Benchmark for Chevrel-phase LuMo6Se8

### Band gap
| source | value | notes |
|---|---|---|
| DFT-r2SCAN | 0.00 eV | calculated |
| lab | 0 eV | PbMo6S8 type, a metal, no gap |